Simulation summary

Task: estimate the RPBE on rescaled r2SCAN geometries result for an extra H atom in amorphous W36Si14N50 (in one cell, at the highest saddle of the easiest endless path, with nearby atoms N 1.26, W 1.84, N 2.20 Å away, without zero-point energy) (remark: not checked against measurements; for H in metallic glasses such barriers are mostly above the measured ones; a learned potential made the glass).
Answer: overall activation barrier per atom for permeation from H₂ in the gas phase 1.29 eV and diffusion activation energy ED 1.52 eV

Task: estimate the r2SCAN result for an O atom (of a hydroxyl; neighbours Zn at 2.05 Å (which has 3 O), Zn at 2.08 Å (5 O), Zn at 2.16 Å (5 O); H at 0.968 Å; 0.97 Å from the defect) at interstitial H (charge -1; as a hydroxyl; nearest metals Zn at 2.2 Å, Zn at 2.4 Å, Zn at 2.4 Å, Zn at 2.4 Å and Zn at 2.7 Å) in a-Ga-Zn-O (cation ratio Ga:Zn = 1:2) (remark: such values missed their lab check; a learned potential made the glass; metals trap two of the electrons, and in HSE06 such forms are almost never as stable as charge +1; includes a lasting rearrangement of the glass).
Answer: C_Q (e²qQ/h) of ¹⁷O -6.73 MHz and quadrupolar asymmetry 0.25

Q: What does r2SCAN give for a self-supporting film (orientation (112), thickness 0.61 nm) of Pt₂Si [I4/mmm] (number of atomic layers N = 3)?
A: The geometry-optimised interlayer separation (layers 1 and 2 from the top) is 1.959 Å and the geometry-optimised interlayer separation (layers 2 and 3 from the top) is 1.959 Å.

Task: estimate the r2SCAN result for Hf at the Mo(110)/β-Si₃N₄(0001) coincidence interface (A = 1.05 nm² per solute, coincidence lattice of 15:2 surface meshes, azimuthal rotation 19.5°, Si₃N₄ strained by 3.6% and 1.5%) (remark: this method missed its lab check; an idealized interface, with no sites tried inside the Si3N4; the fracture surfaces are metastable; the parted face has a broken bond, near which the guest sits; includes a transfer of charge that parted faces wouldn't have).
Answer: Rice-Wang change in work of separation per solute atom, solute on the Si₃N₄ fracture surface (negative if embrittling) -1.78 eV and solute effect on work of separation, ΔW_sep per unit area, solute on the Si₃N₄ cleavage surface -0.27 J/m2

Task: estimate the r2SCAN on HSE06 geometries result for Cl on O's site in cubic Y2O3 [Ia-3] (charge 0, spin 1/2, about C1 symmetry, nucleus: Cl with 4 Y at 2.53 to 2.75 Å and 1 O at 2.89 Å, part of the defect, 2.64 Å from the atom with the most spin) (remark: the isotropic part lacks core polarization; in a test radical the isotropic part was over 25% off the all-electron value).
Answer: ³⁵Cl isotropic HFCC 11.3 MHz and A_aniso(³⁵Cl) (A∥ = A_iso + 2A_aniso) 0.59 MHz

Q: What does PBEsol on r2SCAN geometries give for the recoil ejection of S from the surface of S/Mo(110) at a coverage of 10.7 atoms/nm² (PKA: outermost S with 3 S–Mo bonds to the surface, direction: outward normal, cell: 0.84 nm², temperature: 0 K) (remark: the same calculation in r2SCAN missed its lab check on differences between elements' cohesive energies)?
A: The energy required to fully detach neutral S without re-optimisation of any atomic positions is 5.96 eV.

Task: estimate the result of a mean-field microkinetic model on RPBE//rev-vdW-DF2 (worse than guessing on published processes) for thermal ALD of MoSi2 on Si-terminated tetragonal MoSi2(112) from MoO2Br2, then SiH4, then H2 (doses: 10 Pa for 2 s then 100 Pa for 10 s then 100 Pa for 10 s, with 5 s purges) (remark: this model missed its lab check; some by-products' volatility is assumed; saturation is unsure, as dense layers rebuild the surface; no growth of MoSi2, with solid SiO2 favoured; that may be false, as this functional puts deposition too far uphill).
Answer: net Mo gain per ALD cycle at a substrate temperature of 100 °C 0.010 atoms/nm² and net Si gain per ALD cycle at a substrate temperature of 100 °C -0.0067 atoms/nm²

Task: estimate the r2SCAN on HSE06 geometries result for N on O's site next to N on O's site in rutile SnO2 [P42/mnm] (charge +1, spin 1/2, about C1 symmetry, nucleus: N with 1 N at 1.42 Å and 2 Sn at 2.09 to 2.13 Å, part of the defect and with the most spin) (remark: this charge is never the stable one).
Answer: ¹⁴N nuclear quadrupole coupling constant -4.31 MHz and Voronoi spin population of the atom 0.658 electrons

Q: What does PBEsol give for a random distribution of Ar on the Sc sublattice of Al₃Sc [Pm3̄m] (2.9 defects per 100 lattice sites, i.e. 12% of the Sc sublattice)?
A: The root mean square deviation (RMSD) of atomic positions from the lattice sites is 0.04 Å and the largest principal strain against the equal-volume perfect lattice in any cell, good to 2 points is 0.1 %.

Q: What does r2SCAN on HSE06 geometries give for a pair made of a N vacancy and a substitutional Sc impurity at the Ga site in wurtzite GaN (charge +2, spin 1/2, about Cs symmetry, nucleus: Ga with 3 N at 1.88 to 1.90 Å, 3.34 Å from the atom with the most spin, mean of 2 alike) (remark: the isotropic part lacks core polarization; in a test radical the isotropic part was over 25% off the all-electron value)?
A: The ⁶⁹Ga isotropic hyperfine coupling is 30.0 MHz and the axial hyperfine coupling constant b of ⁶⁹Ga (with A∥ = a + 2b) is 28.3 MHz.

Q: What does rev-vdW-DF2 give for SiH₃SiHSiH₃ adsorbed on Co/Si-terminated CoSi(100) precovered with 0.6 iPr-dad per nm² (1.56 nm² cell, iPr-dad: 1,4-diisopropyl-1,4-diazabutadiene) (remark: this method missed its lab check on clean surfaces; the clean surface's cell may differ in width)?
A: The shift in adsorption energy vs. the clean surface (positive if weaker) is -0.13 eV.

Q: What does RPBE on r2SCAN geometries give for an extra Sn atom in amorphous W39Si23N38 (relaxed from the largest voids, mean over sites) (remark: the same calculation in r2SCAN missed its lab check; a learned potential made the glass; other atoms move most in some hops; the glass settled further at some sites; single hops understate the barrier to diffusion)?
A: The lowest barrier for a single hop is 2.31 eV.